DFT results

When cyclo[C(CH(CH₃)₂)CHCHC(CH₃)(O)CHCH]* → cyclo[C(CH(CH₃)₂)CHCC(CH₃)(O)CHCH]* + H* on Ru(10-15) is calculated with optB88-vdW//rev-vdW-DF2 (remark: the same calculation in rev-vdW-DF2 missed its lab check), the reaction barrier measured from the adsorbed reactant is 0.76 eV.
When the surface reaction Mo(C₆H₆)(CO)₂_ads → Mo(C₆H₆)(CO)_ads + CO_ads over Mo(110) is calculated with rev-vdW-DF2 (remark: this method missed its lab check; the saddle has no imaginary mode on a rigid slab; the barrier may be too low, as DFT didn't follow the whole path), the reaction barrier measured from the adsorbed reactant is 0.61 eV.
When scission of SiCl₂* into SiCl* and Cl* on the (011) face of PtSi terminated by Si (axes b < a < c) is calculated with rev-vdW-DF2 (remark: this method missed its lab check), the reaction barrier measured from the adsorbed reactant is 0.37 eV and the transition-state energy referenced to the vapor-phase reactant is -1.75 eV.
We ran r2SCAN+rVV10//rev-vdW-DF2 on surface decomposition of Ti(CH₃)₂* to Ti(CH₂)(CH₃)* + H* on the Si termination of TiSi₂(111) in the C54 phase (remark: the same calculation in rev-vdW-DF2 missed its lab check) and found that its reaction barrier measured from the adsorbed reactant is 1.02 eV.
When the surface reaction CHCHCHCO_ads → CHCHCH_ads + CO_ads over Rh(211) is calculated with rev-vdW-DF2 (remark: this method missed its lab check), the reaction barrier measured from the adsorbed reactant is 0.58 eV.
When the decomposition of surface-bound CH₃CH₂CH₂CH₂ to surface-bound CH₃CH₂CH₂CH and hydrogen adatom on Ir(111) is calculated with optB88-vdW//rev-vdW-DF2 (remark: the same calculation in rev-vdW-DF2 missed its lab check), the reaction barrier measured from the adsorbed reactant is 0.46 eV.
When CHNH(ads) → CNH(ads) + H(ads) on IrAl(110) with mixed Al/Ir termination is calculated with r2SCAN+rVV10//rev-vdW-DF2 (remark: the same calculation in rev-vdW-DF2 missed its lab check), the reaction barrier measured from the adsorbed reactant is 1.17 eV.